DFT results

Ba2LaMoO6 (space group C2/m) by r²SCAN+U → elastic tensor component C44 29.0 GPa, elastic tensor component C55 67.0 GPa, elastic tensor component C66 28.1 GPa, elastic tensor component C15 15.8 GPa, elastic tensor component C25 -18.7 GPa, elastic tensor component C35 -16.7 GPa
C16H14CdN4O2Se2 (space group P21/c) by r²SCAN+rVV10 → elastic tensor component C44 3.6 GPa, elastic tensor component C55 13.8 GPa, elastic tensor component C66 6.7 GPa, elastic tensor component C15 13.2 GPa, elastic tensor component C25 -1.2 GPa, elastic tensor component C35 5.0 GPa
CuMg2IrO6 (space group P2_1/c) by r²SCAN → elastic tensor component C44 67.3 GPa, elastic tensor component C55 64.0 GPa, elastic tensor component C66 95.0 GPa, elastic tensor component C15 -9.8 GPa, elastic tensor component C25 24.8 GPa, elastic tensor component C35 3.6 GPa
NbWMo4 (space group C2/m) by r²SCAN → elastic tensor component C11 454 GPa, elastic tensor component C12 159 GPa, elastic tensor component C13 178 GPa, elastic tensor component C22 472 GPa, elastic tensor component C23 159 GPa, elastic tensor component C33 453 GPa
Tl3TaSe3S (space group R3m) by r²SCAN+rVV10 → elastic tensor component C11 37.5 GPa, elastic tensor component C12 19.4 GPa, elastic tensor component C13 21.1 GPa, elastic tensor component C33 38.4 GPa, elastic tensor component C44 12.6 GPa, elastic tensor component C14 -7.6 GPa
MgCd3Te4 (space group P-43m) by r²SCAN+rVV10 → elastic tensor component C11 52.1 GPa, elastic tensor component C12 36.4 GPa, elastic tensor component C44 19.0 GPa
Pd14InBi (space group P4/mmm) by r²SCAN → elastic tensor component C11 228 GPa, elastic tensor component C12 112 GPa, elastic tensor component C13 160 GPa, elastic tensor component C33 192 GPa, elastic tensor component C44 72.3 GPa, elastic tensor component C66 25.3 GPa
NiRh2In3 (space group P-3m1) by r²SCAN → elastic tensor component C11 245 GPa, elastic tensor component C12 125 GPa, elastic tensor component C13 106 GPa, elastic tensor component C33 261 GPa, elastic tensor component C44 33.6 GPa, elastic tensor component C14 27.9 GPa
Pd2As2O7 (space group C2/m) by r²SCAN → elastic tensor component C44 58.8 GPa, elastic tensor component C55 48.8 GPa, elastic tensor component C66 31.7 GPa, elastic tensor component C15 30.9 GPa, elastic tensor component C25 42.3 GPa, elastic tensor component C35 47.5 GPa
Ag4PdF7 (space group P1) by r²SCAN → elastic tensor component C24 1.0 GPa, elastic tensor component C25 0.9 GPa, elastic tensor component C26 10.2 GPa, elastic tensor component C34 2.1 GPa, elastic tensor component C35 4.9 GPa, elastic tensor component C36 0.5 GPa
LaNiAu (space group C2/m) by r²SCAN → elastic tensor component C44 28.9 GPa, elastic tensor component C55 6.7 GPa, elastic tensor component C66 15.5 GPa, elastic tensor component C15 12.6 GPa, elastic tensor component C25 9.9 GPa, elastic tensor component C35 -4.7 GPa
Bi4Mn3ScO12 (space group C2) by r²SCAN+U → elastic tensor component C44 44.3 GPa, elastic tensor component C55 68.7 GPa, elastic tensor component C66 64.9 GPa, elastic tensor component C15 14.5 GPa, elastic tensor component C25 5.7 GPa, elastic tensor component C35 -15.1 GPa
ScZrNiSi2 (space group C2/m) by r²SCAN → elastic tensor component C11 262 GPa, elastic tensor component C12 96.6 GPa, elastic tensor component C13 82.7 GPa, elastic tensor component C22 250 GPa, elastic tensor component C23 89.2 GPa, elastic tensor component C33 255 GPa
InSbF4 (space group P21/c) by r²SCAN+rVV10 → elastic tensor component C44 6.4 GPa, elastic tensor component C55 7.9 GPa, elastic tensor component C66 3.7 GPa, elastic tensor component C15 -2.0 GPa, elastic tensor component C25 -6.5 GPa, elastic tensor component C35 1.3 GPa
zinc hexafluoroantimonate (ZnSb2F12) (space group P-1) by r²SCAN+rVV10 → elastic tensor component C11 50.6 GPa, elastic tensor component C12 16.8 GPa, elastic tensor component C13 14.0 GPa, elastic tensor component C22 73.7 GPa, elastic tensor component C23 20.3 GPa, elastic tensor component C33 43.7 GPa
LaPdScSe3 (space group P2_1/m) by r²SCAN → elastic tensor component C44 30.1 GPa, elastic tensor component C55 23.6 GPa, elastic tensor component C66 49.8 GPa, elastic tensor component C15 -9.7 GPa, elastic tensor component C25 -2.2 GPa, elastic tensor component C35 2.4 GPa